First-principles data

| Formula | Space group | Method | G [GPa] | Young's modulus (Y) [GPa] |
|---|---|---|---|---|
| Rb3Au3Sb2 | R-3m | r2SCAN+rVV10 | 10 | 25 |
| C3Hf4P | R-3m | DFT (r2SCAN) | 162 | 388 |
| holmium orthoferrite | Pnma | r2SCAN+U | 93 | 240 |
| Au3In2Sr2 | Cmcm | DFT (r2SCAN) | 20 | 54 |
| In6MoO12 | R-3 | DFT (r2SCAN) | 68 | 179 |
| Ag3Au3In | P6_3/m | DFT (r2SCAN) | 27 | 75 |
| Hf3Ir2Y | Fd-3m | DFT (r2SCAN) | 36 | 99 |
| CLi2Ni2 | P4/mmm | r2SCAN+rVV10 | 52 | 135 |
| Br24Cl12Cs12GePb11 | P1 | DFT (r2SCAN) | 7 | 19 |
| InScSe3 | Cmc2_1 | r2SCAN+rVV10 | 16 | 42 |
| InMgSc | P6_3/mmc | DFT (r2SCAN) | 39 | 97 |
| Mg4Ni | P4/nbm | DFT (r2SCAN) | 14 | 39 |
| L21 InPd2Y | - | DFT (PBEsol) | 36 | 99 |
| MnPt4Cu3 | I4/mmm | DFT (r2SCAN) | 74 | 199 |
| LiPrP | P63/mmc | r2SCAN+rVV10 | 55 | 132 |
| AlC2V3 | P6_3/mmc | DFT (r2SCAN) | 163 | 389 |
| ordered Sn0.5Ge0.5Se | Pmc2_1 | r2SCAN+rVV10 | 21 | 50 |
| Ca2InSn | Amm2 | DFT (r2SCAN) | 27 | 66 |
| AsTeZr | Immm | r2SCAN+rVV10 | 47 | 116 |
| Cl5FeRb3 | I422 | r2SCAN+U+rVV10 | 10 | 26 |
| ordered Mg0.8Zn0.2O | I4/m | DFT (r2SCAN) | 120 | 293 |
| defect chalcopyrite zinc indium telluride | - | r2SCAN+rVV10 | 18 | 45 |
| CoMgSi2 | Cmcm | DFT (r2SCAN) | 72 | 179 |
| As2NbTi3 | I4mm | DFT (r2SCAN) | 72 | 186 |